DFT results

1. tetragonal WO₃(001)/orthorhombic AlGaN₂(100) [wurtzite (11-20)] stack: r2SCAN+rVV10 ideal work of separation (W_sep) 0.893 J/m², shortest interatomic distance across the interface 1.85 Å, interfacial dipole 0.286 eV
2. SrCo2O4 (space group Pnma): PBEsol average volume per atom 9.8 A^3/atom
3. 1L-PdS₂/1L-PtS₂: r2SCAN+rVV10 interlayer binding energy per unit area 15.8 meV Å⁻², interlayer spacing 3.18 Å, interfacial dipole -0.128 eV
4. bilayer of GaGeSe: r2SCAN+rVV10 normal stiffness 41.9 GPa/nm, shear stiffness 12.3 GPa/nm, vertical gap between the layers' outermost atomic centres 3.26 Å
5. tetragonal BiOCl(001)/rhombohedral Ca₂AsI(101̄4) stack: r2SCAN+rVV10 with HSE06 band edges valence band lineup (BiOCl measured from Ca₂AsI) -3.40 eV, conduction band lineup (BiOCl measured from Ca₂AsI) -2.14 eV
6. P21/c HfO2(11-1) on P-4m2 HgCdTe2(001) [zincblende (100)]: r2SCAN+rVV10 with HSE06 band edges valence band lineup (HfO₂ measured from HgCdTe₂) -2.93 eV, conduction band lineup (HfO₂ measured from HgCdTe₂) 2.31 eV
7. Cd₂Sr₃Sb₂F₄ (space group I4/mmm): evGW0 calculated energy gap 2.08 eV
8. bilayer of Bi₂S₃: r2SCAN+rVV10 normal stiffness 39.4 GPa/nm, shear stiffness 16.4 GPa/nm, vertical gap between the layers' outermost atomic centres 2.79 Å
9. W(110) on N-terminated TaN(101̄2) (tungsten carbide type): r2SCAN+rVV10 separation work 3.75 J/m², effective work of adhesion min(W_sep, 2γ_metal) 3.75 J/m², wetting angle 92.3 °, interfacial separation 1.47 Å
10. R-3m Ti8C5(0001) on P63mc GaN(0001)A, fit 2: r2SCAN+rVV10 (remark: this method failed a lab check: work of separation) ideal work of separation (W_sep) 4.86 J/m²
11. Y₂O₄ (space group P2₁/c): r2SCAN ρ_calc 5.17 g/cm³, formation energy ΔEcp relative to the most competing phases 21 meV per atom, cohesive energy of the solid 6.48 eV per atom
12. 1L-ZrSe₂ supported on NbS₂: r2SCAN+rVV10 rigid work of separation 0.271 J/m², interfacial spacing 3.28 Å, contact work function 6.29 eV, shift of the vacuum level caused by the 2D overlayer -0.301 eV
13. trigonal La₂O₃(0001)/monoclinic LaVO₄(010) stack: r2SCAN+rVV10 ideal work of separation (W_sep) 0.787 J/m², shortest interatomic distance across the interface 2.29 Å, interfacial dipole -0.624 eV
14. cubic Au(111)/cubic Ag(111) stack: r2SCAN+rVV10 ideal work of separation (W_sep) 2.47 J/m², shortest interatomic distance across the interface 2.89 Å, work function difference (Au minus Ag) 0.815 eV
15. Sc2NbWC3H (space group R3m): r2SCAN average volume per atom 11.4 A^3/atom
16. film of cubic YP(100) on cubic BaSnO₃(100): r2SCAN+rVV10 with HSE06 band edges (remark: this method failed a lab check: a barrier's change between two metals on one substrate) φBn -0.489 eV, φBp 3.07 eV